Simulation summary

crystal; case; theory; Cl-H bond length in the transition state (breaking bond) [angstrom]; TS imaginary mode frequency with a frozen slab (absolute value) [1/cm]; net atomic Bader charges summed over the adsorbate in the transition state [e]; ZPE correction to Ea,fwd [eV]
reaction HCl* → Cl* + H* on Si-terminated IrSi(011) (axes b < a < c) precovered with 8.9 Cl per nm²; surface cell area 1.57 nm²; rev-vdW-DF2; 1.50; 190; -0.10; -0.07